DFT results

compound	symmetry	method	calculated electronic band gap [eV]
Zn5Ga12O2N14	Imm2	HSE06	2.12